Computed values

## ordered Mg0.5Zn0.5O(110) slab in P4/mmm, t_film = 8.6 Å
vdW-DF-C09 results
CBM depth below vacuum: 3.15 eV

## ordered In0.25Ga0.75Se in Cm, isolated sheet, 1 ML
rev-vdW-DF2 results
remark: doubtful
CBM depth below vacuum: 4.43 eV

## Mo3WS4Se4 in R3m, isolated sheet, thickness of 2 layers
hybrid DFT (HSE06) results
remark: doubtful
CBM depth below vacuum: 3.50 eV

## geikielite (MgTiO3), (0001)-oriented surface, t_film = 18.5 Å
HSEsol results
CBM depth below vacuum: 1.56 eV

## Ag2S(100) slab in Cmcm, t_film = 9.3 Å
DFT-PBEsol results
CBM depth below vacuum: 4.24 eV
experiment: Ag2S (P21/c): electron affinity = 3.66 eV

## ordered PbS0.5Se0.5(11-20) slab in R-3m, t_film = 8.6 Å
DFT-PBEsol results
CBM depth below vacuum: 3.48 eV

## orthorhombic LaGaO3(100) slab in Pnma, t_film = 8.3 Å
DFT-PBE results
CBM depth below vacuum: 3.29 eV

## Cd3SeTe2(100) slab in Imm2, t_film = 6.8 Å
DFT-PBEsol results
CBM depth below vacuum: 3.87 eV

## ordered CuCl0.5Br0.5(010) slab in Pmc2_1, t_film = 6.6 Å
DFT-PBEsol results
CBM depth below vacuum: 3.71 eV

## Au2O3(010) slab in Fdd2, t_film = 6.5 Å
DFT-PBE results
CBM depth below vacuum: 6.43 eV

## tetragonal BaO2(001) slab in I4/mmm, t_film = 6.8 Å
DFT (r2SCAN) results
CBM depth below vacuum: 1.64 eV

## WTeS in C2/m, sheet, 1 layer
vdW-DF2 results
CBM depth below vacuum: 4.03 eV

## SnPtS4 in C2/m, isolated sheet, thickness of 3 layers
MS2 results
CBM depth below vacuum: 5.00 eV

## AuGaO3(010) slab in Cc, t_film = 18.8 Å
PBE+D3(BJ) results
CBM depth below vacuum: 5.00 eV

## In3AlGa2P3As3(010) slab in Cm, t_film = 18.3 Å
r2SCAN+D3(BJ) results
CBM depth below vacuum: 3.99 eV

## BSb, silicon atom occupying a boron lattice site (Si_B) in a sheet, substitution level 1/16
hybrid DFT (HSE06) results
CBM depth below vacuum: 4.43 eV

## LaBiOSe2(101) slab in P4/nmm, t_film = 7.9 Å
DFT-PBEsol results
CBM depth below vacuum: 4.20 eV

## Ga3NAs2(100) slab in Imm2, t_film = 3.8 Å
DFT-PBE results
CBM depth below vacuum: 3.56 eV

## 4H-CdI2 in P6_3mc, isolated sheet, thickness of 3 layers
r2SCAN+rVV10 results
CBM depth below vacuum: 3.92 eV

## InAl2As3(11-20) slab in P3m1, t_film = 8.3 Å
DFT-PBE results
CBM depth below vacuum: 4.01 eV

## baddeleyite-type TaNO(001) slab, t_film = 7.6 Å
vdW-DF-cx results
CBM depth below vacuum: 5.03 eV

## Mg2CdO3(110) slab in I4/mmm, t_film = 4.4 Å
PBE0@PBE results
CBM depth below vacuum: 2.58 eV

## beta-GaSe, isolated sheet, thickness of 2 layers
DFT (LDA) results
CBM depth below vacuum: 3.97 eV
experiment: GaSe (phase not stated): electron affinity = 3.35 eV

## germanane (GeH) in P-3m1, isolated sheet, thickness of 3 layers
rev-vdW-DF2 results
CBM depth below vacuum: 4.23 eV

## delafossite AgRhO2(11-20) slab, t_film = 6.2 Å
SCAN results
CBM depth below vacuum: 4.29 eV

## TlGaTeS in R3m, isolated sheet, 1 ML
r2SCAN+SOC results
remark: doubtful
CBM depth below vacuum: 4.44 eV

## MgTe(10-10) slab in P6_3mc, t_film = 4.0 Å
PBE0@PBE results
CBM depth below vacuum: 2.44 eV

## beta-Sn3N4 in P63/m, (0001) surface, 5.2 Å film
DFT (r2SCAN) results
CBM depth below vacuum: 5.54 eV

## Ga2AlPAs2(100) slab in I-4m2, t_film = 7.9 Å
revPBE+D3 results
CBM depth below vacuum: 3.88 eV

## HgS, film, in (110) orientation,, thickness: approx. 10 Å
HSE06@PBE results
CBM depth below vacuum: 4.79 eV

## MoSSe in Imm2, sheet, 2 layers
PBE+D3(BJ) results
CBM depth below vacuum: 4.08 eV

## InGaTe5(100) slab in I-4, t_film = 11.9 Å
DFT-PBE results
CBM depth below vacuum: 3.85 eV